1. pristine platinum (111) substrate, surface Pt atom (bonded to H and 9 Pt; 0.1 Å above the adsorbate-free surface's top heavy atom) beside reacted AsH3 (split into As (on Pt) and 3 × H (on Pt)), surface coverage 0.94 nm⁻²: r2SCAN on r2SCAN+rVV10 geometries (remark: other products may be lower) ground-state Bader charge of Pt -0.04 e, net Bader charge of the core-ionized platinum atom, core-hole charge included -0.03 e